Computed values

According to r2SCAN+rVV10, Ge2H6 adsorbed on amorphous HfO2 with 6.7 OH per nm² (1.19 nm² cell) (remark: one patch of a glass that a learned potential made) has a d(H_ads–Hf_surf), shortest of 2.53 angstrom and a sum of the Bader net atomic charges over the adsorbed molecule of 0.02 e.